DFT results

With DFT-PBEsol, we obtain for SnAu2SbBi2 (Cm) (under 2 GPa) a maximum first-shell Sn–neighbour separation r_max of 3.482 angstrom and a (V − V0)/V0 of -2.684 %.